compound & symmetry & system & expt. & functional & remark & result \\
\hline
PbCdSn2Sb4 & I-4 & - & - & rSCAN & doubtful: it includes the strain energy of another functional's geometry & formation energy 0.05 eV/atom \\
tetragonal lithium peroxide & P4$_{2}$/mnm, #136 & pressure: 20 GPa & - & PBEsol & - & lowest zone-center optical phonon frequency (negative if imaginary) -161.1 cm⁻¹ \\
orthorhombic ordered Ta$_{0.25}$Nb$_{0.75}$VAl & Pmm2, #25 & biaxial ε$_{∥}$ = -0.5%, (001) plane & - & r2SCAN & - & cell length a 4.909 Å; cell length b 5.105 Å; cell parameter along the c axis 7.387 Å; D$_{calc}$ 6.920 g/cm³; ⟨d$_{NN}$⟩ 2.639 Å; shortest Al–neighbor distance in the first coordination shell 2.549 Å \\
hexagonal BaBi & P$\bar{6}$m2, #187 & - & - & PBEsol & - & bulk modulus K 28 GPa \\
orthorhombic MnCu$_{5}$ & Cmmm, #65 & - & - & r2SCAN & - & calculated band gap 0.00 eV \\
orthorhombic Ba$_{5}$P$_{4}$ & Cmce, #64 & biaxial ε$_{∥}$ = +1.5%, (001) plane & - & DD-r2SCANH & - & calculated band gap 1.78 eV \\
hexagonal ZrPdGe & P$\bar{6}$2m, #189 & - & - & HSE06 & - & formation energy -1.04 eV/atom \\
tetragonal Ca$_{2}$Zn & I4/mcm, #140 & - & - & r2SCAN & doubtful & near-Fermi-level density of states (DOS, window half-width ≈ 0.4 eV) 0.804 states/eV per atom \\
orthorhombic AgSn$_{4}$ & Ccce, #68 & - & - & PBEsol & - & mean atomic volume 25.0 Å³/atom \\
Ta3W2Rh & P4/mmm & - & - & PBEsol & - & mean atomic volume 16.3 Å³/atom \\
monoclinic molybdenum diarsenide & C2/m, #12 & under +4.5% shear between [001] and [010] & - & PET-MAD-S 1.6 (machine-learned potential) & without LO-TO splitting & maximum zone-center phonon frequency (no LO-TO splitting) 275 cm⁻¹ \\
Pb4CGe3 & Amm2 & - & - & HSE06 & - & calculated band gap 0.00 eV \\
cubic ordered MgZn$_{0.25}$Cd$_{0.75}$In & P$\bar{4}$3m, #215 & - & - & r2SCAN & - & near-Fermi-level density of states (DOS, window half-width ≈ 0.4 eV) 0.348 states/eV per atom; highest Gamma-point phonon wavenumber of the calculated cell 205.3 cm⁻¹; formation energy referenced to the F$\bar{4}$3m phases of MgZnIn and MgCdIn -1.743 meV per atom \\
cubic Sr$_{3}$PBr$_{3}$ & Pm$\bar{3}$m, #221 & - & - & LDA & - & average electron effective mass 0.40 m0 \\
FeB-type hafnium monosilicide & - & under +3.38% shear between [010] and [100] & - & r2SCAN & - & calculated band gap 0.00 eV \\
orthorhombic Cs$_{2}$PdSe$_{2}$ & Immm, #71 & - & - & r2SCAN & - & formation energy -1.06 eV/atom \\
SrPbS2 & P4/mmm & - & - & PBE0-1/3 & doubtful: it includes the strain energy of another functional's geometry & formation energy referenced to the Fm$\bar{3}$m phases of PbS and SrS -21.52 meV per atom \\
tetragonal Zr$_{2}$PdSb$_{3}$ & P$\bar{4}$m2, #115 & - & - & HISS & - & mean atomic volume 22.1 Å³/atom \\
cubic TiMnRhSn & F$\bar{4}$3m, #216 & using the TiMnCoSn cell parameters & - & PBEsol & doubtful: the gap is so narrow that the bands may be crossed or inverted & calculated band gap 0.03 eV \\
tetragonal BaZnAsH & P4/nmm, #129 & - & - & HSE06 & - & bulk modulus K 44 GPa \\
Ag2Al & C2/m & - & - & HSE06 & - & near-Fermi-level density of states (DOS, window half-width ≈ 0.2 eV) 0.226 states/eV per atom \\
Ca2Pd3Si & R-3m & +2% biaxial strain in the (11-20) plane & - & r2SCAN & - & cell length a 5.666 Å; cell parameter along the c axis 12.28 Å; D$_{calc}$ 6.345 g/cm³; ⟨d$_{NN}$⟩ 2.733 Å; shortest Ca–neighbor distance in the first coordination shell 2.980 Å; largest Ca–ligand distance in the first coordination shell 3.404 Å \\
tetragonal dicobalt boride & I4/mcm, #140 & - & saturation moment per atom 0.507 μB (Al2Cu type, bulk magnetic measurements) & r2SCAN & - & net spin moment 0.88 μ_B/atom \\
Ti6PdIn & Pm-3 & - & - & PBEsol & - & formation energy -0.27 eV/atom \\